First-principles data

| compound | space group | system | functional | result |
|---|---|---|---|---|
| orthorhombic HBiSe2O6 | Cmc21, no. 36 | two-dimensional crystal, 3L | HLE16 | theoretical energy gap 2.5 eV |
| MgMn2Rh3 | P4/mmm | - | GGA-PBEsol | elastic stiffness coefficient c13 143.0 GPa; elastic stiffness coefficient c33 204.7 GPa; elastic stiffness coefficient c44 105.5 GPa; largest atomic spin magnetic moment 3.242 μ_B; polycrystalline Poisson's ratio ν (Hill average) 0.311; longitudinal sound speed in the polycrystalline material 5.507 km/s |